Calculated properties

We ran HSE06 + spin-orbit coupling on SnSiP₃ [Pnma] and found that its intrinsic Seebeck coefficient at 300 K is 1 uV/K and its intrinsic Seebeck coefficient at 900 K is -1 uV/K.
We ran r²SCAN + spin-orbit coupling on TlSbP₂S₆ [P2₁] and found that its intrinsic Seebeck coefficient at 900 K is 12 uV/K.